Calculated properties

When inward diffusion of N on ferromagnetic Co (0001) (the most weakly bound atom of an adsorbed layer of 4.2 N atoms/nm² (2 per cell), with the others left on the surface, from its most stable site on the surface to that up to 2.15 Å deep) is calculated with BEEF-vdW on rescaled rev-vdW-DF2 geometries (remark: not checked against measurements; a lower route may have been missed), the energy barrier for the entire pathway, neglecting zero-point vibrational energy is 1.42 eV. We ran harmonic transition-state theory on RPBE//rev-vdW-DF2 on the elementary step Ni(CH₂CHCH₂)₂(ads) → Ni(CH₂CHCH₂)(CH₂CCH₂)(ads) + H(ads) on N(CH₃)₂-precovered (2.9 nm⁻²) δ-Ni₂Si(100) with Ni termination, indexed in the b < a < c setting (1.05 nm² cell) (remark: the layer rearranges into a higher form than its reference, and a lower one may exist; may be too fast, as any rise to the separated fragments isn't counted) and found that its log10 of the reactive uptake coefficient at 300 °C, excluding site blocking by the layer is -20.9. When the N_O defect in wurtzite zinc oxide (neutral, 1 unpaired electron, 1e20 defects/cm³) is calculated with PBEsol (partly with r2SCAN force constants) + T-matrix and Boltzmann transport (remark: the same calculation in r2SCAN missed its lab check; leaves out scattering by the defect's spin or reorientation; the change in the bonds probably reaches beyond the atoms calculated; sensitive to a small gap between the defect's levels), the mean rate of pure mass-difference scattering of phonons by defects at 1.5 THz is 0.00077 ns⁻¹, the mean rate of pure mass-difference scattering of phonons by defects at 2 THz is 0.0024 ns⁻¹, the mean rate of pure mass-difference scattering of phonons by defects at 3 THz is 0.019 ns⁻¹ and the mean rate of pure mass-difference scattering of phonons by defects at 4 THz is 0.015 ns⁻¹. We ran rev-vdW-DF2 on SiH₂I₂(ads) → SiHI₂(ads) + H(ads) on iPr-amd-precovered (1.3 nm⁻²) Co/Si-terminated CoSi(100) (1.56 nm² cell, iPr-amd: N,N'-diisopropylacetamidinate) (remark: this method missed its lab check on clean surfaces' barriers; a bond is so stretched that an adsorbate may be little more than its pieces) and found that its reverse E_a relative to isolated adsorbed products is 0.80 eV. We ran HSE06 ΔSCF on r2SCAN geometries on a random atom in a-In–Ga–Zn–O with cation ratio In:Ga:Zn = 4:1:1 (defect-free) (remark: not checked against measurements; a learned potential made the glass) and found that its mean O 1s core-level binding-energy shift over 56 sites (relative to the O mean in the defect-free film) is 0.03 eV, its XPS binding-energy shift of O 1s from the oxygen average in the defect-free film (lowest value among 56 sites) is -0.85 eV, its O 1s core-level shift (CLS) from the mean O 1s BE of the defect-free film, maximum across 56 sites is 0.97 eV, its 1-standard-deviation spread of the O 1s XPS chemical shift over 56 sites is 0.37 eV and its O 1s XPS binding energy shift from the oxygen average of the defect-free film, mean of the 9 sites coordinated to 2 In and 1 Ga is 0.05 eV. We ran rev-vdW-DF2 on the reaction Mo((CH3)3CN)(N(CH3)2)2* → Mo((CH3)3CN)(N(CH3)2)* + N(CH3)2* on Mo/Si-terminated tetragonal MoSi2(110) (remark: this method puts whole depositions too far uphill) and found that its reaction energy with each species adsorbed separately is 0.02 eV. When the reaction Ru(dmbd)(CO)3* → Ru(CO)3* + dmbd* on Al-terminated RuAl(100) precovered with 22.3 Ru per nm² (1.61 nm² cell, dmbd: 2,3-dimethylbutadiene) is calculated with harmonic transition-state theory on r2SCAN+rVV10//rev-vdW-DF2 (remark: the same calculation in rev-vdW-DF2 missed its lab check on clean surfaces' barriers; the surface itself rearranges; may include the slab's own magnetism; the layer rearranges into a higher form than its reference, and a lower one may exist; the search may have missed a lower arrangement of the layer; no saddle was found on the path; may be too fast, as any rise to the separated fragments isn't counted), the log10 of the reactive sticking coefficient at 300 °C is 0.0. We ran r²SCAN on an O atom (bonded to 2 In, 1 Ga and 1 Zn; to 1 In, 1 Ga and 1 Zn without the defect; 3.44 Å from the defect) at an O vacancy with one H 2.1 Å away (charge -1; as H on metal; the missing O was bonded to 3 In; the metals nearest to the vacant site are In at 1.8 Å, In at 2.1 Å, In at 2.5 Å, In at 3.7 Å and In at 3.7 Å) in a-In–Ga–Zn–O with cation ratio In:Ga:Zn = 3:1:2 (remark: such values missed their lab check; a learned potential made the glass; the structure isn't a minimum in HSE06; it may ionize in a larger cell; metals trap two of the electrons, and in HSE06 such forms are almost never as stable as charge +1) and found that its oxygen-17 quadrupolar coupling C_Q is -2.74 MHz and its EFG tensor asymmetry is 0.28. We ran rev-vdW-DF2 on an ordered monolayer of the thiol C4H10S (R-SH → RS* + ½ H2, R = butyl) on unmodified rhenium (0001) (3.81 molecules per nm², 1 per cell) (remark: this kind of calculation missed its lab check; such tilts were far too large) and found that its tail tilt angle θ from the surface normal is 55 degrees. We ran RPBE//r2SCAN+rVV10 on the removal of one surface atom as AuCl(g) on initially bare Au(111), after adsorbing 13.7 Cl per nm² (0.87 nm² cell) (remark: not checked against measurements; a rebuilt layer, which a real surface needn't reach; an upper bound) and found that its ΔE_removal at the most favorable site found, with any ligands drawn from the surface is 0.74 eV. We ran rev-vdW-DF2 on CHCHCH adsorbed on Al-terminated NiAl(100) and found that its net charge of the adsorbed species by Bader analysis is -2.25 e, its ΔΦ upon adsorption (1 adsorbate per 1.0 nm²) is -0.28 eV and its highest harmonic wavenumber of the adsorbate is 2989 cm-1. We ran PBEsol on r2SCAN geometries on an additional silicon atom in the amorphous Ru₃₇Ta₃₇N₂₆ matrix (relaxed from the largest voids, mean over sites) (remark: not checked against measurements; a learned potential made the glass) and found that its insertion energy relative to bulk Si is 0.34 eV. When a freestanding [100]-oriented nanowire, 0.61 nm in diameter, of orthorhombic Ru₂Si (Pnma, orthorhombic) (12 atoms per repeat, as Ru8Si4) is calculated with r²SCAN (remark: magnetic here, unlike the bulk, perhaps spuriously; functionals differ widely on its moments), the smeared DOS at E_F (Fermi level inside the gap) is 0.230 states/(eV atom). When N vacancy close to the Si(001)/Si₃N₄ interface (3.7 Å into the amorphous Si3N4 from interface 1) is calculated with HSE (remark: one site in one model; this method missed its lab check), the +1/0 CTL with respect to the VBM of Si is 0.60 eV and the 0/-1 CTL with respect to the VBM of Si is 0.75 eV. We ran rev-vdW-DF2 with HSE06 band edges on the Ptᵢ defect in monoclinic Al₇BN₈ (Cm, monoclinic) (an ordered alloy, with the pure elements as reservoirs) (remark: a lower state may be missing; not checked against measurements) and found that its defect formation enthalpy with the Fermi energy at midgap is 3.67 eV and its thermodynamically stable charge state at E_F = E_VBM + E_g/2 is 0.00 e. We ran r²SCAN on the F-43m phase of BAs with Cd-for-B substitution at 3.12% of the B positions (doping level 1.1×10²¹ cm⁻³) (periodic array of neutral dopants, at the undoped r2SCAN lattice, no spin-orbit coupling) (remark: not checked against measurements) and found that its Bloch spectral weight of the unfolded band at the Fermi level E_F is 54 %, its proportion of the band's wavefunction weight on Cd sites at E = E_F is 11 % and its projected weight of the undoped band on the atom to be replaced, at the Fermi surface is 1.4 %. When thermal atomic layer deposition of Ru on Ru(0001) using Ru(hfac)2(CO)₂ followed by (CH₃)₂NNH₂ (doses: 10 Pa for 2 s then 100 Pa for 10 s, with 5 s purges, hfac: hexafluoroacetylacetonate) is calculated with a mean-field microkinetic model on optB88-vdW//rev-vdW-DF2 (worse than guessing on published processes) (remark: this model missed its lab check; the model has no sink for the precursor's carbon, so any that stays limits growth; no growth of Ru, with solid C favoured; that may be false, as this functional puts deposition too far uphill), the net Ru GPC at 100 °C is 0.00 atoms/nm² and the net Ru GPC at 200 °C is 0.020 atoms/nm². We ran harmonic transition-state theory on r2SCAN+rVV10//rev-vdW-DF2 on the elementary step SiHCl₃* → SiHCl₂* + Cl* on RuSi(110) (CsCl structure, Ru/Si termination) precovered with 12.3 O nm⁻² (0.97 nm² cell) (remark: the same calculation in rev-vdW-DF2 missed its lab check on clean surfaces' barriers; the layer has a lower arrangement that the search missed; the barrier may be too high, as the path starts above the reactants' lowest state; the surface itself rearranges; counts from the reactant's rearranged layer; the top may be too high, as its layer is in a higher form than the reactant's; the search may have missed a lower arrangement of the layer; may include a further rebuilding of the surface) and found that its log10 of the reactive uptake coefficient at 300 °C, excluding site blocking by the layer is -27.8. When substitutional vanadium on the Sn site in rutile tin dioxide (charge 0, spin 1/2, about D2h symmetry, nucleus: O with 1 V at 1.97 Å and 2 Sn at 2.08 Å, 1.97 Å from the atom with the most spin, mean of 4 alike) is calculated with r2SCAN on HSE06 geometries, the ¹⁷O quadrupole coupling constant is 4.46 MHz and the local spin population from Voronoi analysis is -0.002 electrons. When the bound B–vacancy pair, with the vacancy on the Mo site, in cubic trimolybdenum silicide (Mo₃Si) (Pm3̄n, cubic) is calculated with RPBE on rescaled r2SCAN geometries (remark: not checked against measurements), the log10 of the vacancy-to-host-atom ratio at which half of the boron is trapped at 100 °C is -42.5, the log10 of the vacancy-to-host-atom ratio at which half of the boron is trapped at 400 °C is -23.8 and the log10 of the vacancy-to-host-atom ratio at which half of the boron is trapped at 800 °C is -15.1. When the aqueous cleavage of the Ga-As bond of GaCl2(H2O)-AsH2 (a cluster model of GaAs) by OH⁻ (3 further explicit waters, etchant at 1 mol/L, hydrolysis) is calculated with ωB97M-V/C-PCM//B3LYP-D4 (remark: this method missed its lab check; the metal has fewer neighbors than in many solids, so may react far more easily than its film; the metal may hold too few waters; ωB97M-V's barriers on metals are below measured ones), the per-bond log10 TST rate (rate in s⁻¹) for 1 M etchant at T = 25 °C is -4.0. When cleavage along the (100) plane of cubic hafnium carbide (HfC) (Fm3̄m, cubic) (cut between atomic planes 2.32 Å apart, with Hf and C outermost on both sides) is calculated with r²SCAN, the rigid decohesion energy at an opening of 0.15 Å is 0.162 J/m^2, the rigid decohesion energy at an opening of 0.3 Å is 0.527 J/m^2, the rigid decohesion energy at an opening of 0.45 Å is 0.970 J/m^2, the rigid decohesion energy at an opening of 0.6 Å is 1.420 J/m^2, the rigid decohesion energy at an opening of 0.8 Å is 1.973 J/m^2 and the rigid decohesion energy at an opening of 1.05 Å is 2.535 J/m^2. When Li on Ga's site next to Ti on Ga's site in β-Ga2O3 (C2/m) (charge +1, spin 1, on the Ga site with 4 O at a mean 1.84 Å and the Ga site with 6 O at a mean 2.00 Å, about C1 symmetry, nucleus: O with 3 Ga at 1.85 to 2.01 Å, 3.93 Å from the atom with the most spin) is calculated with r2SCAN on HSE06 geometries, the ¹⁷O quadrupole coupling constant is 1.99 MHz and the local spin population from Voronoi analysis is 0.198 electrons. When the protolysis reaction Al(CH₃)₂Cl(g) + (CH₃)₃CNH₂(g) → Al((CH₃)₃CNH)(CH₃)Cl(g) + CH₄(g) is calculated with ωB97M-V//ωB97X-D3(BJ) (remark: this method missed its lab check on activation energies), the enthalpy of the singlet transition state relative to the separated reactants at 298 K is 12.2 kJ mol⁻¹. We ran PBEsol on r2SCAN geometries on Bi migration by the vacancy mechanism in RhAl (Pm-3m) (on Al's site, paired with a vacancy of Al) (remark: not checked against measurements) and found that its impurity–vacancy binding energy (positive if attractive) is 0.80 eV. We ran r2SCAN+rVV10 on an isolated slab with 6 metal-atom layers built from bulk ferroelectric Pca21 Hf₀.₅Zr₀.₅O₂ in the (001) orientation (polar axis c, Hf and Zr in alternate planes, 1×2 cell, with 2 × (OH⁻ added on the positive face and H⁺ added on the negative face), doped with 1 Ba for Hf and 1 O vacancy per 53 Å² cell, dopants in the outermost cation layer at the polarization's negative face) (remark: not checked against measurements) and found that its mean Ba ECoN is 6.1, its mean barium bond length ⟨d⟩ is 2.743 Å, its mean Ba Bader charge is 1.63 e, its shortest Ba–vacancy distance d(Ba–V_O) is 1.41 Å and its mean bond-vector change far from the dopant atoms is 0.01 Å. We ran r²SCAN on a substrate-free layer, 1.18 nm thick, parallel to the (001) plane of tetragonal ditungsten nitride (W₂N) (I4₁/amd, tetragonal) (18 atomic layers, both faces W-terminated and cut 0.14 Å above the next N layer, 300 K, current along the more conductive in-plane <100> axis) (remark: not checked against measurements) and found that its width-normalized ballistic conductance at ΔE_F = -0.2 eV is 11.2 G₀/nm, its width-normalized ballistic conductance at ΔE_F = -0.1 eV is 12.5 G₀/nm, its width-normalized ballistic conductance at ΔE_F = +0.1 eV is 12.0 G₀/nm and its width-normalized ballistic conductance at ΔE_F = +0.2 eV is 11.6 G₀/nm. We ran r2SCAN on r2SCAN+rVV10 geometries on a C atom (in a molecule with no bond to the surface; bonded to 3 H and C; one of 4 alike) of intact adsorbed Pd(acac)2 on α-cristobalite SiO₂(101) surface with 4.9 single silanol groups per nm² (coverage 0.61 per nm²) and found that its ground-state Bader charge of C is -0.04 e, its net Bader charge of the core-ionized carbon atom, core-hole charge included is -1.13 e, its Bader electron gain ΔN of the adsorbate in response to core ionization (overestimates the transferred charge) is 0.05 and its max–min spread in initial-state C 1s chemical shifts among like atoms is 0.09 eV. When Ga_As near the Al₂O₃/In₀.₅Ga₀.₅As(110) interface (5.1 Å into the In0.5Ga0.5As from interface 1, the upper (110) face of In0.5Ga0.5As against Al2O3, at a site bonded to 2 Ga + 2 In) is calculated with HSE (remark: one site in one model), the M_tot (spin) for charge state -1 is 1 μB, the nearest-neighbor distance of the Ga atom, to Ga, charge state -1 is 2.400 Å, the atomic charge of Ga in the intrinsic atomic orbital basis, charge state -1 is -0.33 e and the Hirshfeld spin population of the most spin-polarized atom, Ga, charge state -1 is 0.23 μB. We ran LC-ωPBE-D3(BJ)/SMD//B3LYP-D4 with no outer waters and a literature proton hydration energy on the acid dissociation [Bi(C₂H₅NO₂)(OH)(H₂O)₃]²⁺ ⇌ [Bi(C₂H₄NO₂)(OH)(H₂O)₃]⁺ + H⁺ in water (ligand, in any protonation state: glycinate) (remark: the same calculation in ωB97M-V/SMD missed its lab check; the method's mean absolute error on like measurements is 4.1 log units) and found that its acid dissociation exponent at 25 °C is 1.4. When polar orthorhombic (Pca21) Hf0.5Zr0.5O2 with Sc on 6.25% of the cation sites and Cl on 3.12% of the anion sites (stress-free, one quasi-random Hf15Zr15Sc2O62Cl2 cell, uniform polarization reversal through the tetragonal structure) is calculated with r2SCAN+rVV10 (remark: the tetragonal structure is distorted), the anion switching displacement relative to the cations (mean) is 0.589 Å and the mean effective charge of an anion over its switching displacement is -1.87 e. We ran r2SCAN+rVV10 on Mg-doped polar orthorhombic Hf₀.₂₅Zr₀.₇₅O₂ (Pca2₁) with Mg on 3.12% of cation sites and charge-compensating vacancies on 1.56% of O sites (stress-free, one quasi-random Zr24Hf7MgO63 cell, single domain, axis 1 the long one and 3 along the polarization as counted from fluorite) (remark: not checked against measurements) and found that its C11 is 364 GPa, its C22 is 382 GPa, its C33 is 381 GPa, its C23 is 126 GPa, its C13 is 110 GPa and its C12 is 142 GPa.